First-principles data

We ran DFT-r2SCAN on Ni4Rh in I4/mmm and found that its density is 9.90 g/cm³, its energy above competing phases is 30 meV/atom, its cohesive energy is 4.78 eV/atom and its states at Fermi level is 1.11 per eV per atom.
Measurements on GaN (P63mc) find a density of 6.15 g/cm³ (298 K) and a cohesive energy of 206 kcal/mol (four-coordinate structure). We ran r2SCAN+rVV10 on wurtzite GaN and found that its density is 6.15 g/cm³, its energy above competing phases is -690 meV/atom and its cohesive energy is 4.63 eV/atom.
When BaIn2Te2S2 in C2 is calculated with r2SCAN+rVV10, the density is 4.87 g/cm³ and the cohesive energy is 3.74 eV/atom.
When intermetallic YMg2Fe9 in R-3m is calculated with DFT-r2SCAN, the density is 6.04 g/cm³, the energy above competing phases is 103 meV/atom, the cohesive energy is 4.05 eV/atom and the states at Fermi level is 0.73 per eV per atom.
In experiments on ZrPdSn (F-43m), the density is 8.32 g/cm³ (AgAsMg type, powder, X-ray density). When half-Heusler ZrPdSn is calculated with DFT-r2SCAN, the density is 8.17 g/cm³, the energy above competing phases is -165 meV/atom and the cohesive energy is 5.19 eV/atom.
We ran DFT-r2SCAN on terbium rhodium silicide (Tb3Rh7Si4) in C2/m and found that its density is 9.61 g/cm³, its energy above competing phases is 43 meV/atom and its states at Fermi level is 0.37 per eV per atom.
We ran r2SCAN+rVV10 on ScAlSe3 in Ama2 and found that its density is 3.89 g/cm³, its energy above competing phases is 25 meV/atom and its cohesive energy is 4.68 eV/atom.
In experiments on Mg3(PO4)2 (P21/c), the density is 2.76 g/cm³ (farringtonite, calculated from X-ray cell). When farringtonite (Mg3(PO4)2) is calculated with DFT-r2SCAN, the density is 2.76 g/cm³, the energy above competing phases is -52 meV/atom and the cohesive energy is 5.52 eV/atom.
Experiment gives ZnRe2O8 (phase not stated) a density of 5.46 g/cm³. When zinc rhenium oxide (ZnRe2O8) in P-3m1 is calculated with rev-vdW-DF2, the density is 5.25 g/cm³ and the energy above competing phases is -81 meV/atom.
When BiCrTeO6 in P-31c is calculated with DFT-r2SCAN, the density is 6.96 g/cm³, the energy above competing phases is -17 meV/atom and the cohesive energy is 4.38 eV/atom.
We ran DFT-r2SCAN on Ti4ZnGa5 in P4/m and found that its density is 6.51 g/cm³, its energy above competing phases is 24 meV/atom, its cohesive energy is 3.91 eV/atom and its states at Fermi level is 0.53 per eV per atom.
Experimentally, Te2O5 (P21) has a density of 5.69 g/cm³. When Te2O5 in P21 is calculated with DFT-r2SCAN, the density is 5.58 g/cm³, the energy above competing phases is -7 meV/atom and the cohesive energy is 3.68 eV/atom.
We ran DFT-r2SCAN on lanthanum manganese zinc germanide (La2Mn3ZnGe4) in P-4m2 and found that its density is 6.73 g/cm³, its energy above competing phases is -3 meV/atom, its cohesive energy is 4.08 eV/atom and its states at Fermi level is 0.26 per eV per atom.
When Hf2TcCo in Fm-3m is calculated with DFT-r2SCAN, the density is 12.98 g/cm³, the energy above competing phases is -14 meV/atom, the cohesive energy is 6.46 eV/atom and the states at Fermi level is 0.33 per eV per atom.
In the lab, LiBeAs (P4/nmm) shows a density of 3.41 g/cm³ (ZrSiS type, single crystal). We ran DFT-r2SCAN on lithium beryllium arsenide (LiBeAs) in P4/nmm and found that its density is 3.49 g/cm³, its energy above competing phases is -113 meV/atom and its cohesive energy is 3.33 eV/atom.
In experiments on NiB (Cmcm), the density is 7.13 g/cm³ (CrB type). We ran DFT-r2SCAN on nickel boride (NiB) in Cmcm and found that its density is 7.31 g/cm³, its energy above competing phases is 2 meV/atom, its cohesive energy is 5.67 eV/atom and its states at Fermi level is 0.26 per eV per atom.
When Cr3Si-type V3Ni is calculated with r2SCAN+rVV10, the density is 7.09 g/cm³, the energy above competing phases is -40 meV/atom, the cohesive energy is 5.10 eV/atom and the states at Fermi level is 0.98 per eV per atom.
We ran r2SCAN+U on yttrium vanadium oxide (Y2VO5) in C2/c and found that its density is 4.57 g/cm³ and its energy above competing phases is 68 meV/atom.
When calcium hafnium oxide (Ca2HfO4) in Pbam is calculated with DFT-r2SCAN, the density is 5.84 g/cm³, the energy above competing phases is 3 meV/atom and the cohesive energy is 6.65 eV/atom.
When In4AsP3 in Amm2 is calculated with r2SCAN+rVV10, the density is 4.98 g/cm³, the energy above competing phases is 4 meV/atom and the cohesive energy is 3.39 eV/atom.
We ran DFT-r2SCAN on LaNi2GaGe in P4/nmm (no spin) and found that its density is 7.71 g/cm³, its cohesive energy is 4.65 eV/atom and its states at Fermi level is 0.796 per eV per atom.
We ran DFT-r2SCAN on Ti3ZnN in Cmcm and found that its density is 5.48 g/cm³, its energy above competing phases is -25 meV/atom, its cohesive energy is 5.07 eV/atom and its states at Fermi level is 0.66 per eV per atom.
We ran r2SCAN+U on AlVO3 in P-1 and found that its density is 4.03 g/cm³ and its energy above competing phases is 25 meV/atom.
We ran DFT-r2SCAN on intermetallic ErNiAl4 in Cmcm and found that its density is 5.51 g/cm³, its energy above competing phases is -1 meV/atom and its states at Fermi level is 0.31 per eV per atom.
When AcIr in Cmcm is calculated with DFT-r2SCAN, the density is 13.21 g/cm³, the energy above competing phases is 18 meV/atom, the cohesive energy is 5.96 eV/atom and the states at Fermi level is 0.30 per eV per atom.
When Cd4ZnTe5 in R3m is calculated with r2SCAN+rVV10, the density is 5.75 g/cm³, the energy above competing phases is 14 meV/atom and the cohesive energy is 2.46 eV/atom.
When intermetallic NiRh in P4/mmm is calculated with DFT-r2SCAN, the density is 10.77 g/cm³, the energy above competing phases is 38 meV/atom, the cohesive energy is 5.01 eV/atom and the states at Fermi level is 1.00 per eV per atom.
When HgSnBi2 in P4/mmm is calculated with r2SCAN+rVV10, the density is 9.90 g/cm³, the energy above competing phases is 89 meV/atom, the cohesive energy is 2.24 eV/atom and the states at Fermi level is 0.50 per eV per atom.
We ran r2SCAN+rVV10 on NaLi3(NH2)4 in I-4 and found that its density is 1.28 g/cm³, its energy above competing phases is 3 meV/atom and its cohesive energy is 3.29 eV/atom.
We ran DFT-r2SCAN on SrLaIn in Pnma and found that its density is 5.40 g/cm³, its energy above competing phases is -26 meV/atom, its cohesive energy is 3.21 eV/atom and its states at Fermi level is 0.10 per eV per atom.
When intermetallic CoNi in P-6m2 is calculated with DFT-r2SCAN, the density is 9.22 g/cm³, the energy above competing phases is 31 meV/atom, the cohesive energy is 4.68 eV/atom and the states at Fermi level is 0.92 per eV per atom.
We ran DFT-r2SCAN on CaIn3 in Pm-3m and found that its density is 6.22 g/cm³, its energy above competing phases is 31 meV/atom, its cohesive energy is 2.73 eV/atom and its states at Fermi level is 0.40 per eV per atom.